Calculated properties

MnCu5 (space group C2/m) / r2SCAN meta-GGA / formation energy from the elements: 0.00 eV per atom
Be2Si2As3P (space group C2) / derived from diffusion Monte Carlo on cohesion (with LDA's fixed nodes) and from the RPA on formation and cohesion (on r²SCAN's orbitals) / RPA underbinding in the cohesive energy: 0.13 eV per atom
yuanjiangite (AuSn), (10-12)-oriented surface / r2SCAN meta-GGA / surface energy σ: 0.66 J/m^2
Rb4OBr2 (space group I4/mmm), start: r²SCAN / G₀W₀@r²SCAN / smallest direct energy gap from single-shot GW with r²SCAN orbitals and eigenvalues: 2.56 eV / minimum direct gap minus fundamental gap from G0W0 on top of r2SCAN: 0.00 eV
Fe4AlGe (space group P3m1) / r2SCAN meta-GGA / formation energy from the elements: -0.05 eV per atom
Cu2FeO4 (space group Imma) / r²SCAN+U / mean atomic volume: 10.2 Å3/atom
Ti3Ni4As4 (space group Pm), (100)-oriented surface, no spin / r2SCAN meta-GGA / surface energy σ: 1.30 J/m^2
TiV3O9 (space group Cc) / HSE06 hybrid DFT / calculated bandgap energy: 1.68 eV